First-principles data

Calculations on a neutral As vacancy (site 4 of 8) in GaAl3As4 [P3m1] (64-atom cell) with B3PW91 yield a theoretical largest eigenvalue gap in the neighborhood of the Fermi level of 0.463 eV and a theoretical E_LUMO − E_HOMO of 0.000 eV. Experiment gives undoped Ga0.25Al0.75As (alloy, F-43m) a band gap of 2.0 eV (300 K, indirect, Schottky barrier photoresponse).
With MS0, we obtain for the (110) surface of Mg3IrAu2 [P4/mmm] (11.0 Å film) a density of states within about 0.2 eV of the Fermi energy of 0.408 states/eV per atom.
Calculations on a (1 0 0)-oriented surface of Al₂As₄In₃Sb [Imm2] (8.5 Å thin film) with GGA-PBEsol yield a valence band maximum below the vacuum level of 4.91 eV.
With GGA-PBEsol, we obtain for SrPb2Te2Se [C2] a theoretical energy gap of 1.05 eV.